According to r²SCAN+rVV10, the non-polar Pbcn phase of HfO<sub>2</sub> with 37.5% of the cations replaced by Ge (stress-free, one quasi-random Hf20Ge12O64 cell) has a mean Bader charge on Ge atoms of 2.55 e, a mean Bader charge on Hf atoms of 2.73 e and a mean Bader charge on O atoms of -1.33 e.
At the r²SCAN+rVV10 level, Ge-doped tetragonal Hf<sub>0.5</sub>Zr<sub>0.5</sub>O<sub>2</sub> (P42/nmc) with 6.25% of the cation sites substituted (clamped to the polar phase's (001) plane at +1% biaxial strain, in its own lowest orientation, one quasi-random Hf15Zr15Ge2O64 cell) (remark: the tetragonal cell is distorted, and is tetragonal only on average) shows a mean Bader charge on Ge atoms of 2.51 e, a mean Bader charge on Hf atoms of 2.73 e, a mean Bader charge on Zr atoms of 2.69 e and a mean Bader charge on O atoms of -1.35 e.
At the r²SCAN+rVV10 level, Ge-doped antipolar orthorhombic Pbca ZrO<sub>2</sub> with 6.25% of the cation sites occupied by Ge (clamped to the polar phase's (001) plane at 0% biaxial strain, in its own lowest orientation, one quasi-random Zr30Ge2O64 cell) shows a mean Bader charge on Ge atoms of 2.49 e, a mean Bader charge on Zr atoms of 2.69 e and a mean Bader charge on O atoms of -1.34 e.
At the r²SCAN+rVV10 level, tetragonal (P42/nmc) ZrO2 with Ge on 25% of the cation sites (stress-free, one quasi-random Zr24Ge8O64 cell) (remark: the tetragonal cell is distorted, and is tetragonal only on average) shows a mean Bader charge on Ge atoms of 2.51 e, a mean Bader charge on Zr atoms of 2.69 e and a mean Bader charge on O atoms of -1.32 e.
At the r²SCAN+rVV10 level, ZrO<sub>2</sub>:(Ge,Ti) in the polar Pca2₁ phase, on 3.12% and 3.12% of cation sites respectively (stress-free, one quasi-random Zr30GeTiO64 cell) shows a mean Bader charge on Ge atoms of 2.51 e, a mean Bader charge on Zr atoms of 2.69 e, a mean Bader charge on Ti atoms of 2.36 e and a mean Bader charge on O atoms of -1.34 e.
According to r²SCAN+rVV10, monoclinic (P21/c) HfO2 with Ge on 25% of the cation sites (stress-free, one quasi-random Hf24Ge8O64 cell) (remark: the monoclinic phase is strongly distorted) has a mean Bader charge on Ge atoms of 2.53 e, a mean Bader charge on Hf atoms of 2.72 e and a mean Bader charge on O atoms of -1.34 e.
According to r²SCAN+rVV10, Ge-doped tetragonal Hf<sub>0.5</sub>Zr<sub>0.5</sub>O<sub>2</sub> (P42/nmc) with 9.38% of the cation sites substituted (stress-free, one quasi-random Zr15Hf14Ge3O64 cell) has a mean Bader charge on Ge atoms of 2.50 e, a mean Bader charge on Hf atoms of 2.74 e, a mean Bader charge on Zr atoms of 2.70 e and a mean Bader charge on O atoms of -1.35 e.
At the r²SCAN+rVV10 level, Ge-doped antipolar orthorhombic Pbca ZrO<sub>2</sub> with 6.25% of the cation sites occupied by Ge (stress-free, one quasi-random Zr30Ge2O64 cell) shows a mean Bader charge on Ge atoms of 2.49 e, a mean Bader charge on Zr atoms of 2.69 e and a mean Bader charge on O atoms of -1.34 e.